DFT results

Within PW91, InGaO₃ in No. 161 (ordering with R3 symmetry, 100% of pairs unlike) (remark: doubtful: it includes the strain energy of another functional's geometry) is found to have a ΔE relative to the R3̄ configuration of 0.725 meV/atom.